{"compound": "vanadium solute at the Σ11[1-10](113) symmetrical tilt grain boundary in face-centered cubic copper", "system": "substituting for Cu 2.2 Å from the boundary plane, one solute atom per 0.85 nm²", "method": "r²SCAN", "remark": "this method missed its lab check", "E_seg relative to a substitutional site in bulk Cu (negative if bound) [eV]": -0.02}